[HSE06 on r2SCAN geometries] non-crystalline In–Ga–Zn oxide with [In]:[Ga]:[Zn] = 2:1:2, O atom (bonded to 1 In and 3 Zn; 3.50 Å from the defect) at an O vacancy holding two H (charge 0; as two H on metals; the missing O was bonded to 2 In and 2 Zn; nearest metals In at 2.2 Å, In at 2.2 Å, Zn at 2.6 Å, Zn at 3.1 Å and In at 3.7 Å) (remark: such values missed their lab check; a learned potential made the glass): quadrupole coupling C_Q of ¹⁷O = 2.42 MHz
[LAK on r2SCAN geometries] a-InZnO (In:Zn = 1:2), O atom (bonded to 1 In and 3 Zn; 3.96 Å from the defect) at interstitial H (charge +1; as a hydroxyl; nearest metals Zn at 2.3 Å, Zn at 2.4 Å, In at 2.4 Å, Zn at 2.4 Å and In at 2.8 Å) (remark: such values missed their lab check; a learned potential made the glass): quadrupole coupling C_Q of ¹⁷O = -2.35 MHz
[r²SCAN] a-InZnO (In:Zn = 5:1), O atom (bonded to 4 In at 2.12 to 2.52 Å), non-defective cell, melt-quench realization 1 (remark: such values missed their lab check; a learned potential made the glass): quadrupole coupling C_Q of ¹⁷O = -1.98 MHz, field-gradient asymmetry η = 0.84
[HSE06 on r2SCAN geometries] amorphous InGaZnO4 of low density (5.53 g/cm³), O atom (bonded to 2 In, 1 Ga and 1 Zn; 3.83 Å from the defect) at interstitial H (charge -1; as H on metal; nearest metals Zn at 1.6 Å, Zn at 1.7 Å, Zn at 2.9 Å, Zn at 3.1 Å and In at 3.3 Å) (remark: such values missed their lab check; a learned potential made the glass; usually not the lowest form at this charge): quadrupole coupling C_Q of ¹⁷O = 3.61 MHz
[LAK on r2SCAN geometries] a-InZnO (In:Zn = 2:1), O atom (bonded to 2 In and 1 Zn; to 3 In and 1 Zn without the defect; 3.06 Å from the defect) at interstitial H (charge -1; as a hydroxyl; nearest metals Zn at 2.5 Å, Zn at 2.6 Å, In at 2.6 Å, In at 2.6 Å and In at 2.8 Å) (remark: such values missed their lab check; a learned potential made the glass; it may ionize in a larger cell; metals trap two of the electrons, and in HSE06 such forms are almost never as stable as charge +1; includes a lasting rearrangement of the glass): quadrupole coupling C_Q of ¹⁷O = 2.40 MHz
[r²SCAN] non-crystalline In–Ga–Zn oxide with [In]:[Ga]:[Zn] = 5:1:3, O atom (bonded to 4 In at 2.13 to 2.30 Å), non-defective cell, melt-quench realization 2 (remark: such values missed their lab check; a learned potential made the glass): quadrupole coupling C_Q of ¹⁷O = -2.78 MHz, field-gradient asymmetry η = 0.42
[LAK on r2SCAN geometries] amorphous In-Ga-Zn oxide (In:Ga:Zn = 1:1:2), O atom (bonded to 2 In, 1 Ga and 1 Zn at 1.86 to 2.23 Å), defect-free, quenched sample 5 (remark: such values missed their lab check; a learned potential made the glass; the sign means little, as η is near 1): quadrupole coupling C_Q of ¹⁷O = -2.57 MHz
[r²SCAN] a-InGaO (In:Ga = 3:1), O atom (bonded to 3 In; 3.13 Å from the defect) at an O vacancy holding one H (charge +1; as H on metal; the missing O was bonded to 2 In and 2 Ga; nearest metals Ga at 2.0 Å, In at 2.1 Å, Ga at 2.3 Å, In at 2.7 Å and Ga at 3.3 Å) (remark: such values missed their lab check; a learned potential made the glass): quadrupole coupling C_Q of ¹⁷O = -3.46 MHz, field-gradient asymmetry η = 0.64
[r²SCAN] a-InZnO (In:Zn = 1:3), O atom (bonded to 1 In and 3 Zn; 3.53 Å from the defect) at an O vacancy holding two H (charge +2; as one H on metal and a hydroxyl; the missing O was bonded to 2 In and 2 Zn; nearest metals Zn at 1.8 Å, Zn at 2.3 Å, In at 2.5 Å, In at 2.6 Å and Zn at 2.8 Å) (remark: such values missed their lab check; a learned potential made the glass): quadrupole coupling C_Q of ¹⁷O = -2.55 MHz, field-gradient asymmetry η = 0.23
[LAK on r2SCAN geometries] non-crystalline In–Ga–Zn oxide with [In]:[Ga]:[Zn] = 10:1:1, O atom (bonded to 4 In; 3.58 Å from the defect) at interstitial H (charge +1; as a hydroxyl; nearest metals In at 2.6 Å, In at 2.7 Å, In at 2.7 Å, Ga at 2.9 Å and In at 3.0 Å) (remark: such values missed their lab check; a learned potential made the glass): quadrupole coupling C_Q of ¹⁷O = -2.46 MHz
[LAK on r2SCAN geometries] non-crystalline In–Ga–Zn oxide with [In]:[Ga]:[Zn] = 1:3:6, O atom (of a hydroxyl; neighbours Zn at 1.96 Å (which has 4 O), Zn at 1.96 Å (5 O); H at 0.974 Å; 0.97 Å from the defect) at interstitial H (charge -1; as a hydroxyl; nearest metals Zn at 2.4 Å, Zn at 2.4 Å, Zn at 2.6 Å, Zn at 2.7 Å and In at 2.7 Å) (remark: such values missed their lab check; a learned potential made the glass; it may ionize in a larger cell; metals trap two of the electrons, and in HSE06 such forms are almost never as stable as charge +1): quadrupole coupling C_Q of ¹⁷O = -5.91 MHz, field-gradient asymmetry η = 0.64
[HSE06 on r2SCAN geometries] non-crystalline In–Ga–Zn oxide with [In]:[Ga]:[Zn] = 2:1:1, O atom (bonded to 1 In, 1 Ga and 1 Zn at 1.86 to 2.14 Å), non-defective cell, melt-quench realization 2 (remark: such values missed their lab check; a learned potential made the glass): quadrupole coupling C_Q of ¹⁷O = 4.25 MHz
[LAK on r2SCAN geometries] non-crystalline In–Ga–Zn oxide with [In]:[Ga]:[Zn] = 3:1:2, O atom (bonded to 2 In and 2 Zn; 2.84 Å from the defect) at an O vacancy holding one H (charge +1; as H on metal; the missing O was bonded to 3 In and 1 Zn; nearest metals Zn at 1.7 Å, In at 2.2 Å, In at 2.5 Å, In at 2.6 Å and In at 3.4 Å) (remark: such values missed their lab check; a learned potential made the glass; includes a lasting rearrangement of the glass; the sign means little, as η is near 1): quadrupole coupling C_Q of ¹⁷O = -1.35 MHz
[r2SCAN with semicore states] amorphous In-Ga-Zn oxide (In:Ga:Zn = 4:2:3), O atom (bonded to 3 In and 1 Zn at 2.06 to 2.21 Å), defect-free, quenched sample 5 (remark: such values missed their lab check; a learned potential made the glass): quadrupole coupling C_Q of ¹⁷O = -1.97 MHz
[HSE06 on r2SCAN geometries] non-crystalline In–Ga–Zn oxide with [In]:[Ga]:[Zn] = 2:1:3, O atom (bonded to 1 In, 1 Ga and 1 Zn at 1.82 to 2.05 Å), non-defective cell, melt-quench realization 1 (remark: such values missed their lab check; a learned potential made the glass): quadrupole coupling C_Q of ¹⁷O = 4.80 MHz
[HSE06 on r2SCAN geometries] a-GaZnO (Ga:Zn = 5:1), O atom (bonded to 4 Ga; to 3 Ga without the defect; 3.73 Å from the defect) at an O vacancy holding two H (charge +2; as one H on metal and a hydroxyl; the missing O was bonded to 3 Ga; nearest metals Ga at 1.8 Å, Ga at 1.9 Å, Ga at 2.2 Å, Ga at 3.4 Å and Ga at 3.7 Å) (remark: such values missed their lab check; a learned potential made the glass): quadrupole coupling C_Q of ¹⁷O = 3.49 MHz